First-principles data

GaAuYHg (F$\bar{4}$3m, #216), using the MgYAuGa cell parameters | r²SCAN (remark: without LO-TO splitting) | highest-frequency Γ mode without LO–TO splitting 163 1/cm
Al$_{3}$GaBAs$_{5}$ (R3m, #160) | GFN1-xTB (tight binding) (remark: without LO-TO splitting) | highest-frequency Γ mode without LO–TO splitting 597 1/cm
Al$_{3}$CuPd$_{2}$ (P$\bar{3}$m1, #164) | GGA-PBEsol (remark: without LO-TO splitting) | highest-frequency Γ mode without LO–TO splitting 296 1/cm
CdInNO (Pmc21), on the lattice of ZnInNO | SevenNet-l3i5 (machine-learned potential) (remark: without LO-TO splitting) | highest-frequency Γ mode without LO–TO splitting 632 1/cm